DFT results

Q: What does r²SCAN-L give for Zr-site Li (LiZr) in cubic perovskite ZrBaO3 (sublattice concentration 1/8) (remark: doubtful: the moment doesn't fit the electron count, so bands are partly filled on this k-mesh)?
A: The net magnetic moment of the simulation cell (spin only) is 2.72 μ_B and the maximum local spin moment is 0.304 μ_B.